Within vdW-DF-cx, SbSe2 in R-3m is found to have a calculated band gap of 0.00 eV.
ZrHfSi2C4 in P3m1 (+4.5% (0001) biaxial strain) was studied in HSE06, where its calculated minimum direct energy gap equals 1.901 eV and its median energy of optical excitations equals 5.261 eV.
NiIrCoTa in Pmmm was studied in LDA, where its MAE per atom (> 0 for easy axis) equals 0.012 meV/atom, its magnetocrystalline anisotropy energy density (positive for an easy axis) equals 0.154 MJ/m³, its orbital contribution to the magnetic moment of the most magnetic element equals 0.033 μ_B, its isotropic Poisson ratio (VRH) equals 0.285, its longitudinal wave speed cL in a polycrystal equals 5.573 km s⁻¹ and its transverse elastic wave velocity in the polycrystal equals 3.054 km s⁻¹.
Within PET-OMat-S (machine-learned potential), ordered Hg0.5Zn0.5Se in P6_3mc is found to have a lowest q = 0 optical phonon frequency ν_opt (minus sign if imaginary) of 22.04 cm-1.
Within PBE0, BiIn4Ag2SbSe4 in C222 (in the unit cell of Ag2In4BiSbTe4) is found to have a calculated band gap of 0.37 eV.
Within rev-vdW-DF2, montroydite (mercuric oxide) ((010)-plane biaxial strain: -2.4%, cell clamped out of plane) is found to have an effective mass of electrons of 0.77 m_0.
A15 AuV3 was studied in OFR2, where its ΔHf equals -0.07 eV per atom.
Within LDA, TiZrAs2Se2 in Imm2 is found to have a density of states N(E) averaged over approximately EF ± 0.4 eV of 0.235 states/eV per atom.
MoLu2O6 in I-42m was studied in HSE06, where its bulk modulus equals 138 GPa.
FeCoAl in I4mm was studied in HSE06 (remark: doubtful: it includes the strain energy of another functional's geometry), where its ΔHf equals -0.26 eV per atom.
ReTiS3Se in R3m was studied in r2SCAN+D3(BJ), where its density equals 6.093 g cm⁻³, its average nearest-neighbor distance equals 2.426 Å, its length of lattice vector a equals 3.314 Å, its unit cell dimension c equals 35.18 Å and its ⟨dNN⟩ (Re site, 6-fold coordination) equals 2.450 Å.
CrVTi in Imma was studied in OFR2 (remark: doubtful: it includes the strain energy of another functional's geometry), where its ΔHf equals 0.22 eV per atom.
Pb6Se5Te in P-3m1 was studied in rMS-RPBEl (remark: doubtful), where its orientationally averaged effective hole mass (harmonic average) equals 0.127 m_0.
Heusler SnCuNi2 (ε_[001] = +1.5%, uniaxial) was studied in SevenNet-l3i5 (machine-learned potential), where its ΔE vs. the undeformed cell equals -0.236 meV/atom and its stress along the uniaxial loading direction (positive for tension) equals -0.410 GPa.
Within PBEsol, Au6CrHf in P4/mmm (remark: not the ground state) is found to have a density of states N(E) averaged over approximately EF ± 0.2 eV of 0.621 states/eV per atom, a near-EF spin polarization of 2.42 %, a maximum local spin moment of 3.754 μ_B, a MAE per atom (> 0 for easy axis) of 0.072 meV/atom, a magnetocrystalline anisotropy energy density (positive for an easy axis) of 0.664 MJ/m³ and an orbital contribution to the magnetic moment of the most magnetic element of -0.033 μ_B.
Zr3NbSe6Te2 in P3m1 was studied in rev-vdW-DF2, where its ΔHf equals -0.99 eV per atom.
AgCoTi4 in P4/mmm was studied in PBEsol+SOC, where its density of states N(E) averaged over approximately EF ± 0.2 eV equals 0.675 states/eV per atom, its maximum local spin moment equals 0.429 μ_B and its highest atom-resolved orbital moment mL in absolute value equals 0.015 μ_B.
TaCu3 in P-6m2 was studied in PET-OMat-S (machine-learned potential), where its ΔHf equals 0.18 eV per atom.
MnCaCl5 in C2/c was studied in PBEsol, where its magnetic moment equals 0.57 μ_B/atom.
As measured, NaNbO3 (cubic perovskite, Pm-3m) at ambient pressure has a band gap of 3.29 eV. Within HSE06, NaNbO3 in Pm-3m (at 4 GPa) is found to have a calculated band gap of 3.06 eV.
Within PBEsol, Ag2CuF4 in Cmce (remark: doubtful) is found to have an effective mass of electrons of 9.12 m_0.
LaSrO4 in C2/m (ordering with C2/m symmetry, 64% of pairs unlike) was studied in r²SCAN, where its density of states N(E) averaged over approximately EF ± 0.4 eV equals 0.944 states/eV per atom and its configurational energy (Cm ordering taken as zero) equals -6.489 meV/atom.
Within r²SCAN, Sn3CdS4 in Pm-3m is found to have a density of states N(E) averaged over approximately EF ± 0.2 eV of 0.130 states/eV per atom.
Sn2Au2CuAg in Immm (ε_[100] = -2%, uniaxial) was studied in r²SCAN, where its volume equals 19.2 Å³/atom.
Within r²SCAN, BiPd2Te3 in P-3m1 is found to have a volume of 25.7 Å³/atom.
lithium chromium oxide (LiCrO2) in C2/m was studied in HSE06, where its calculated band gap equals 4.74 eV.
Within HSE06, HgCdPb2Se4 in I-42m is found to have an effective mass of electrons of 0.28 m_0.
Within PET-MAD-S 1.6+D3(BJ) (machine-learned potential), Sn3Pt2S7Se3 in P3m1 is found to have a Hill-averaged shear modulus GH of 26.95 GPa, an E_VRH of 67.65 GPa, an elastic stiffness c11 of 143.3 GPa, an elastic stiffness c12 of 46.77 GPa, an elastic stiffness c13 of 19.50 GPa and an elastic stiffness c33 of 41.56 GPa.
Within r²SCAN, CdAu2SiSe4 in Pmn2_1 is found to have a density of 6.843 g cm⁻³, an average nearest-neighbor distance of 2.380 Å, a length of lattice vector a of 8.090 Å, a b-axis length of 7.524 Å, a unit cell dimension c of 6.780 Å and a ⟨dNN⟩ (Au site, 4-fold coordination) of 2.709 Å.
Mg3Hg2S4Se in I-4m2 was studied in r²SCAN, where its Debye temperature ΘD from the average sound velocity equals 225.7 K.
Ni3CoGeSi3 in R3 (-3% (0001) biaxial strain) was studied in r²SCAN, where its calculated band gap equals 0.00 eV.
AlPd3Ni3Ti5 in Imm2 (under 12 GPa) was studied in PET-OMat-S (machine-learned potential), where its volume equals 13.4 Å³/atom.